| Formula | Case | Method | Remark | Result |
|---|---|---|---|---|
| Ga incorporated at one Si lattice site in the surface plane of NiSi(111) with mixed Ni–Si termination | cell edges b₀ < a₀ < c₀ | RPBE on rescaled rev-vdW-DF2 geometries | the same calculation in rev-vdW-DF2 missed its lab check on pure metals | substitution energy of Ga for Si (Ga referenced to gas-phase GaH3 minus 3/2 H2, Si to solid Si) -1.29 eV; E_seg (vs. equivalent site 4.9 Å deep, negative when this site is preferred) -0.39 eV |
| Mo in place of one Si atom 3.1 Å below the Si-terminated PtSi(011) surface | axes b < a < c, Mo relaxes off the site | rev-vdW-DF2 | this method missed its lab check on pure metals; a host atom moved far off its site | Mo_Si defect formation energy with chemical potentials from solid Mo and solid Si 2.61 eV; E_seg (vs. equivalent site 5.1 Å deep, negative when this site is preferred) -0.54 eV |
| Ti-substituted RhAl(110) (one Al replaced in the terminating Al/Rh plane) | - | BEEF-vdW on rescaled rev-vdW-DF2 geometries | the same calculation in rev-vdW-DF2 missed its lab check on pure metals | Ti_Al defect formation energy with chemical potentials from solid Ti and solid Al 0.52 eV; E_seg (vs. equivalent site 4.3 Å deep, negative when this site is preferred) 0.10 eV |
| one Cu atom replacing one Si atom 0.5 Å under the Si-terminated (112) face of MoSi2 in its tetragonal form | - | rev-vdW-DF2 | this method missed its lab check on pure metals | Cu_Si defect formation energy with chemical potentials from solid Cu and solid Si 0.41 eV; E_seg (vs. equivalent site 4.4 Å deep, negative when this site is preferred) -1.29 eV |
| substitutional Ga impurity at a lattice site 3.6 Å beneath the (100) surface of Cu | - | RPBE on rescaled rev-vdW-DF2 geometries | the same calculation in rev-vdW-DF2 missed its lab check on pure metals | substitution energy of Ga for Cu (Ga referenced to gas-phase GaH3 minus 3/2 H2, Cu to solid Cu) -1.52 eV; E_seg (vs. equivalent site 5.4 Å deep, negative when this site is preferred) 0.01 eV |
| W(110) with one top-layer W atom replaced by B | - | BEEF-vdW on rescaled rev-vdW-DF2 geometries | the same calculation in rev-vdW-DF2 missed its lab check on pure metals | substitution energy of B for W (B referenced to gas-phase BH3 minus 3/2 H2, W to solid W) 0.06 eV; E_seg (vs. equivalent site 4.4 Å deep, negative when this site is preferred) -1.71 eV |
| W on Ta's site in amorphous Ta4N5 | mean over sites | DFT (r2SCAN) | not checked against measurements; a learned potential made the glass | substitution energy relative to bulk W and bulk Ta 1.76 eV |
| substitutional Ge at the Ti site 1.0 Å below the Si-terminated C54-TiSi2(111) surface | lattice constants ordered a < b < c, germanium displaced from the site upon relaxation | r2SCAN+rVV10 on rescaled rev-vdW-DF2 geometries | the same calculation in rev-vdW-DF2 missed its lab check on pure metals; the clean surface is partly reconstructed | Ge_Ti defect formation energy with chemical potentials from solid Ge and solid Ti 2.49 eV; E_seg (vs. equivalent site 4.7 Å deep, negative when this site is preferred) -2.24 eV |
| Mo_Hf substitutional defect in amorphous Hf41Si11N48 | site-averaged | PBEsol on r2SCAN geometries | not checked against measurements; a learned potential made the glass | substitution energy relative to bulk Mo and bulk Hf 2.76 eV |
| N-terminated (10-11) surface of epsilon-phase TaN containing one F-on-Ta point defect at a depth of 3.7 Å | F moves off-site on relaxation | RPBE on rescaled rev-vdW-DF2 geometries | the same calculation in rev-vdW-DF2 missed its lab check on pure metals; metastable, as a structure with a displaced host atom lies lower | substitution energy of F for Ta (F referenced to gas-phase HF minus ½ H2, Ta to solid Ta) 3.63 eV |
| Mg in place of one Si atom 0.5 Å below the Si-terminated tetragonal WSi2(112) surface | - | BEEF-vdW on rescaled rev-vdW-DF2 geometries | the same calculation in rev-vdW-DF2 missed its lab check on pure metals | Mg_Si defect formation energy with chemical potentials from solid Mg and solid Si -0.07 eV; E_seg (vs. equivalent site 4.4 Å deep, negative when this site is preferred) -1.60 eV |
| substitutional Cu on one Si site 4.5 Å below the Si-terminated CoSi2(111) surface | - | rev-vdW-DF2 | this method missed its lab check on pure metals; the thin clean slab is slightly more stable with its upper planes slid | Cu_Si defect formation energy with chemical potentials from solid Cu and solid Si 1.22 eV; E_seg (vs. equivalent site 6.1 Å deep, negative when this site is preferred) -0.01 eV |
| Ta in place of one Ni atom 3.8 Å below the Ni-terminated δ-Ni2Si(100) surface | axes b < a < c | RPBE on rescaled rev-vdW-DF2 geometries | the same calculation in rev-vdW-DF2 missed its lab check on pure metals; the clean slab may be magnetic; a whole plane shifted sideways, so it may depend on the slab's size | substitution energy of Ta for Ni relative to solid Ta and ferromagnetic bulk Ni 1.34 eV |
| Mg in place of one Rh atom 1.2 Å below the Rh(110) surface | - | rev-vdW-DF2 | this method missed its lab check on pure metals | Mg_Rh defect formation energy with chemical potentials from solid Mg and solid Rh -1.02 eV; E_seg (vs. equivalent site 5.2 Å deep, negative when this site is preferred) -0.23 eV |
| Br in place of one Si atom in the top plane of the Si-terminated Mo3Si(110) surface | Br relaxes off the site | RPBE on rescaled rev-vdW-DF2 geometries | the same calculation in rev-vdW-DF2 missed its lab check on pure metals | substitution energy of Br for Si (Br referenced to gas-phase HBr minus ½ H2, Si to solid Si) 0.66 eV; E_seg (vs. equivalent site 3.2 Å deep, negative when this site is preferred) -5.14 eV |
| Mg_Ta substitutional defect in amorphous Ta4N5 | site-averaged | DFT (r2SCAN) | not checked against measurements; a learned potential made the glass | substitution energy relative to bulk Mg and bulk Ta 0.11 eV |
| O in place of one Ta atom 1.3 Å below the Al-terminated Al3Ta(110) surface | O relaxes off the site | BEEF-vdW on rescaled rev-vdW-DF2 geometries | the same calculation in rev-vdW-DF2 missed its lab check on pure metals; metastable, as the impurity lies lower away from the site | E_f(O_Ta) referenced to H2O(g) − H2(g) and solid Ta 0.64 eV; E_seg (vs. equivalent site 4.0 Å deep, negative when this site is preferred) -0.31 eV |
| NbSi2(10-12) slab with one N atom substituted at the Nb site 4.1 Å below its Si-terminated surface | N moves off-site on relaxation | rev-vdW-DF2 | this method missed its lab check on pure metals | substitution energy of N for Nb (N referenced to gas-phase NH3 minus 3/2 H2, Nb to solid Nb) 4.96 eV |
| Ga in place of one Si atom in the top plane of the Ru/Si-terminated CsCl-type RuSi(110) surface | - | BEEF-vdW on rescaled rev-vdW-DF2 geometries | the same calculation in rev-vdW-DF2 missed its lab check on pure metals | substitution energy of Ga for Si (Ga referenced to gas-phase GaH3 minus 3/2 H2, Si to solid Si) -1.48 eV; E_seg (vs. equivalent site 4.2 Å deep, negative when this site is preferred) -0.62 eV |
| Ru(10-10) with one top-layer Ru atom replaced by N | N moves off-site on relaxation | rev-vdW-DF2 | this method missed its lab check on pure metals; metastable, as the impurity lies lower away from the site | substitution energy of N for Ru (N referenced to gas-phase NH3 minus 3/2 H2, Ru to solid Ru) 1.51 eV; E_seg (vs. equivalent site 4.6 Å deep, negative when this site is preferred) -2.54 eV |
| one Ru atom filling a single Al vacancy 4.4 Å beneath the Al/Ir-terminated (110) facet of IrAl | - | BEEF-vdW on rescaled rev-vdW-DF2 geometries | the same calculation in rev-vdW-DF2 missed its lab check on pure metals | Ru_Al defect formation energy with chemical potentials from solid Ru and solid Al 3.97 eV |
| Co in place of one Ir atom 2.2 Å below the stepped Ir(211) surface | - | rev-vdW-DF2 | this method missed its lab check on pure metals | formation energy of substitutional Co with respect to elemental solid Ir and ferromagnetic bulk Co -0.12 eV; E_seg (vs. equivalent site 4.6 Å deep, negative when this site is preferred) -0.34 eV |
| O in place of one Ti atom in the top plane of the Ti(0001) surface | O relaxes off the site | RPBE on rescaled rev-vdW-DF2 geometries | the same calculation in rev-vdW-DF2 missed its lab check on pure metals; magnetic, but relaxed without spin; metastable, as the impurity lies lower away from the site | E_f(O_Ti) referenced to H2O(g) − H2(g) and solid Ti -1.85 eV; E_seg (vs. equivalent site 4.5 Å deep, negative when this site is preferred) -1.05 eV |
| one Sb atom filling a single Al vacancy 2.1 Å beneath the Al/Ni-terminated (110) facet of NiAl | - | BEEF-vdW on rescaled rev-vdW-DF2 geometries | the same calculation in rev-vdW-DF2 missed its lab check on pure metals | substitution energy of Sb for Al (Sb referenced to gas-phase SbH3 minus 3/2 H2, Al to solid Al) 0.56 eV; E_seg (vs. equivalent site 4.2 Å deep, negative when this site is preferred) -0.21 eV |